DFT (PBE) run on orthorhombic TiNb [Cmmm] finished: atomic volume = 17.5 Å³/atom
PET-OMat-S+D3(BJ) (machine-learned potential) run on rhombohedral ordered Cd₀.₄Zn₀.₆S [R3m], biaxially strained by -2% in the (112̄0) plane finished: atomic volume = 21.2 Å³/atom
PBE+D3(BJ) run on CaCl2 [R-3m] (remark: doubtful) finished: hole effective mass m_h* harmonically averaged over directions = 1.162 m₀
DFT (PBE) run on LiAlH4 [I41/a] finished: calculated E_g = 3.98 eV
DFT (PBE) run on CaMgAsI [Pmm2] finished: ΔE_f = -0.92 eV/atom
revPBE run on orthorhombic FeCoF₄ [Cmmm] finished: maximum site-projected spin moment = 3.780 Bohr magnetons
DFT (PBEsol) run on monoclinic TiPt₃Si₄ [Pm] finished: DOS within ~0.2 eV of E_F = 0.555 states/eV per atom
r2SCAN meta-GGA run on orthorhombic ordered AlP₀.₆As₀.₄ [Imm2] (remark: doubtful) finished: m_e* = 0.32 m₀
r2SCAN meta-GGA run on thenardite (Na2SO4) [Fddd], +3% biaxial strain in the (001) plane (remark: doubtful) finished: hole effective mass m_h* harmonically averaged over directions = 5.865 m₀
GFN1-xTB (tight binding) run on orthorhombic In₆P₅As [C222], biaxially strained by -1.6% in the (001) plane finished: lowest ω_opt(Γ) (< 0 if imaginary) = 41.37 1/cm
DFT (PBE) run on monoclinic ordered In₀.₈Al₀.₂Sb [Cm] finished: average Al-site bond length (4 nearest neighbors) = 2.727 Å
DFT (PBE) run on CoB12C2 [R-3m] finished: ΔE_f = 0.08 eV/atom
LAK run on PdNiGe2 [P21/m], +1% biaxial strain in the (001) plane finished: calculated E_g = 0.00 eV
DFT (PBEsol) run on rhombohedral HfNb₃WC₅ [R3m], biaxially strained by -0.5% in the (0001) plane finished: length of lattice vector a = 3.137 Å, unit-cell edge length c = 38.65 Å, density ρ = 10.60 g/cc, mean nearest-neighbour distance = 2.209 Å, shortest C–neighbor distance in the first coordination shell = 2.165 Å, d_max from C to its first coordination shell = 2.272 Å
DFT (PBE) run on cubic K₂CuAsCl₆ [Fm3̄m] finished: hole effective mass m_h* harmonically averaged over directions = 0.357 m₀
PBE0 run on LiCoF4 [P21/c] (remark: not the ground state) finished: net spin moment = 0.67 Bohr magnetons per atom